Computed values

Crystal; System; Functional; Shortest Mo-Si distance from the solute [Å]; Shortest Mo-Ti distance from the solute [Å]; Bader charge of the Mo solute [e]; Voronoi volume of the Mo solute [Å³]
TiSi2 (Strukturbericht C54), (011) twin boundary, Mo on Ti site; most stable site, one solute atom per 1.13 nm², with a the shortest axis and c the longest; r2SCAN; 2.49; 3.19; 0.21; 14.0